Computed values

Within LDA, the (10-10) surface of Mo3CrN4 [P-3m1] (4.9 Å film) (remark: doubtful) is found to have a N(E) within ~0.2 eV of EF of 0.567 states/eV per atom. Within SevenNet-0 (machine-learned potential), K2ZnS2O6 [No. 166] is found to have an arithmetic mean of the Voigt and Reuss shear moduli of 23.14 GPa, a Hill Young's modulus EH of 60.16 GPa, a C11 of 114.8 GPa, a C12 of 52.14 GPa, a C13 of 22.76 GPa and a C33 of 60.93 GPa. Within r²SCAN, P substituting for As (P_As) in Ag3AsO4 [No. 218] (sublattice concentration 1/4) is found to have a N(E) within ~0.4 eV of EF of 0.045 states/eV per atom. Li2LuBiS4 [No. 12] was studied in GGA-PBEsol, where its formation energy equals -1.33 eV atom⁻¹.